crystal	symmetry	system	theory	remark	log10 of the equilibrium concentration of dissolved I in atoms per host atom at 100 °C	log10 of the equilibrium concentration of dissolved I in atoms per host atom at 400 °C	log10 of the equilibrium concentration of dissolved I in atoms per host atom at 800 °C
IrAl	Pm-3m	interstitial I, under 1 bar of I2, if no compound forms	r2SCAN+rVV10 on rescaled r2SCAN geometries	not checked against measurements; the real crystal is probably full of vacancies, unlike this ideal one; the small cell strains the interstitial, raising its energy	-197.6	-111.6	-71.6